Simulation summary

When a (110)-oriented surface of niobium phosphide (NbP) in I4_1md (slab thickness = 5.9 Å) is calculated with PET-OMAD-S+D3(BJ) (machine-learned potential), the γ_surf is 3.25 J m⁻².

When a (110)-oriented surface of Nowotny–Juza LiMgAs (slab thickness = 8.8 Å) is calculated with DFT (r2SCAN) (remark: doubtful), the geometric slab thickness excluding atomic radii is 6.639 angstrom.

We ran PET-OMat-S (machine-learned potential) on CrFe4B2Si in I4/mcm and found that its atomic volume is 9.8 Å³ per atom.

We ran DFT (r2SCAN) on Hf3Zr3N4O6 in Cm and found that its calculated widest band gap in the vicinity of the Fermi level is 3.273 eV and its calculated gap between the highest occupied and lowest unoccupied levels is 3.273 eV.